DFT results

- AuCu2 [No. 164]: DFT-PBE E_f 0.04 eV atom⁻¹
- TiNiSi [P-62m]: WC (remark: doubtful: it includes the strain energy of another functional's geometry) E_f -0.74 eV atom⁻¹
- Pt2STe [No. 160], freestanding sheet, 1 layer: DFT-PBE (remark: doubtful: it includes the strain energy of another functional's geometry) E_f -0.23 eV atom⁻¹
- In3Al2Sb5 [No. 44]: DFT-PBEsol (remark: doubtful: it includes the strain energy of another functional's geometry) E_f -0.09 eV atom⁻¹